Simulation summary

With HSE06 hybrid DFT, we obtain for Al5As2P2Sb [Imm2] a calculated band gap of 1.65 eV.

Calculations on the (010) face of CN2Ta3 [Amm2] (4.6 Å slab) with rev-vdW-DF2 yield a calculated band gap of 0.00 eV.

Calculations on the (100) surface of BiCuSeO [P4/nmm] (5.9 Å film) with DFT (PBE) yield a calculated band gap of 0.00 eV. In the lab, bulk BiCuSeO (ZrCuSiAs type, P4/nmm) shows a band gap of 0.8 eV.

With r2SCAN meta-GGA, we obtain for rhombohedral perovskite LAO a calculated band gap of 4.38 eV. In the lab, it shows a band gap of 5.6 eV (perovskite).